Computed values

an unsupported 8-cation-layer HfO<sub>2</sub> (110) slab cleaved from the tetragonal P42/nmc phase (indexed with a = 3.6 Å, b = 3.6 Å, c = 5.2 Å, slab cell relaxed in plane, per-area values normalized to the as-cut area, no adsorbates) was studied in r2SCAN+rVV10 (remark: this method missed its lab check), where its change from the bulk in the spacing between cation layers 7 and 8 (counted from the face with the higher vacuum level) equals 4.5 %.